Calculated properties

[r²SCAN+D3(BJ)] hexagonal B₄N₃As (space group P6̄m2, No. 187): volume = 11.4 Å3/atom
[DFT-PBEsol] orthorhombic CO₂ (space group Ima2, No. 46): a-axis length = 8.601 Å, unit-cell parameter b = 6.394 Å, c = 4.036 Å, ρ_calc = 2.634 g/cc, mean nearest-neighbor separation = 1.386 Å; vs experiment: CO2 (dry ice, Pa-3): density 1560 kg/m³
[DFT-PBE] orthorhombic ordered Ba₀.₅Sr₀.₅PbO₃ (space group Cmmm, No. 65) (remark: doubtful: the gap is so narrow that the bands may be crossed or inverted): theoretical lowest direct band-gap energy E_dir = 0.326 eV
[DFT-PBE] parascandolaite (KMgF₃), +3.6% biaxial strain in (001), no Poisson relaxation: theoretical lowest direct band-gap energy E_dir = 6.791 eV
[SevenNet-l3i5 (machine-learned potential)] Heusler AuAgZn₂, (001) plane strained biaxially by +1.6%: E_strained − E_unstrained = -0.385 meV per atom, average in-plane stress (tensile positive) = -0.225 GPa
[DFT (LDA)] trigonal TiYAl₂O₆ (space group P3̄m1, No. 164): theoretical energy band gap = 0.00 eV
[DFT-PBEsol] In2PAs (space group Pm): Debye temperature from elastic wave velocities = 260.9 K
[DFT-PBEsol] KLaSiS4 (space group P21/m), +2.4% biaxial strain in the (001) plane (remark: doubtful): hole effective mass (harmonic mean over directions) = 0.736 m_0
[MACE-MPA-0 (machine-learned potential)] rhombohedral ordered Sn₀.₅Si₀.₅AlO₃ (space group R3, No. 146) (remark: without LO-TO splitting): maximum zone-center phonon frequency (no LO-TO splitting) = 758 cm^-1
[LAK] rhombohedral TiBiFe₂O₆ (space group R3, No. 146), uniaxially strained by -2.4% along [0001]: electronic DOS in a window of about ±0.2 eV centered on the Fermi energy = 0.706 states/eV per atom, spin polarization near the Fermi level = -22.12 %, largest on-site spin moment = 3.875 Bohr magnetons
[DFT-PBE] γ-Ge₃N₄: Hill-averaged Poisson ratio = 0.202, empirically predicted hardness HV = 23.82 GPa, polycrystalline longitudinal sound velocity = 8.170 km s⁻¹, transverse acoustic velocity vT in polycrystalline form = 4.991 km s⁻¹, Debye temperature from elastic wave velocities = 755.1 K; vs experiment: Vickers hardness 28 GPa (γ, spinel)
[DFT-PBE] monoclinic Ti₃VO₈ (space group Cm, No. 8), -1.5% biaxial strain in (001), no Poisson relaxation: largest on-site spin moment = 0.874 Bohr magnetons, E_strained − E_unstrained = 7.680 meV per atom, average in-plane stress (tensile positive) = -6.445 GPa
[SevenNet-l3i5 (machine-learned potential)] orthorhombic Co₂CS (space group Pmn2₁, No. 31), (010) plane strained biaxially by -1% (remark: doubtful: it relaxed to a cell whose proportions differ from the given one's by over 8%): E_strained − E_unstrained = 1.372 meV per atom, average in-plane stress (tensile positive) = -2.001 GPa
[GFN1-xTB (tight binding)] monoclinic ordered MoS₀.₂₅Se₁.₇₅ (space group Cm, No. 8) (remark: doubtful: it relaxed to a cell whose proportions differ from the given one's by over 8%): volume = 20.0 Å3/atom
[DFT-PBEsol] IrCoSi (space group Pm): volume = 12.0 Å3/atom
[DFT-PBE] orthorhombic SnGe₂ (space group Pnnm, No. 58) (remark: without LO-TO splitting): maximum zone-center phonon frequency (no LO-TO splitting) = 209 cm^-1
[WC] tetragonal AgIn₂ (space group I4/mmm, No. 139), pressurized to 2 GPa: electronic DOS in a window of about ±0.2 eV centered on the Fermi energy = 0.426 states/eV per atom, Fermi velocity averaged over the Fermi surface = 11.60 10⁵ m/s
[DFT-PBEsol] PdSb (space group F-43m): formation energy per atom = 0.02 eV atom⁻¹
[DFT-PBE] orthorhombic NbSiO₄ (space group Cmmm, No. 65), pressurized to 6 GPa: electronic DOS in a window of about ±0.2 eV centered on the Fermi energy = 0.202 states/eV per atom
[WC] BiNbO4 (space group Pnna): average electron effective mass = 0.92 m_0
[DFT (LDA)] Cd3ZnS4 (space group P-43m), at 6 GPa: frequency of the lowest Γ-point optical mode (negative values denote imaginary frequencies) = 36.95 cm^-1, ε∞ (isotropic average) = 6.418
[DFT-PBE] trigonal NbSiC₂ (space group P3m1, No. 156) (remark: doubtful: it includes the strain energy of another functional's geometry): formation energy per atom = 0.05 eV atom⁻¹
[DFT (LDA)] orthorhombic ordered As₂S₂Te₀.₅Se₀.₅ (space group Imm2, No. 44), uniaxially strained by +3% along [100] (remark: doubtful: it relaxed to a cell whose proportions differ from the given one's by over 8%): volume = 24.1 Å3/atom
[PET-OMat-S (machine-learned potential)] orthorhombic TiCoAg₂Al₂ (space group Amm2, No. 38) (remark: doubtful: it relaxed to a cell whose proportions differ from the given one's by over 8%): bulk modulus K = 113 GPa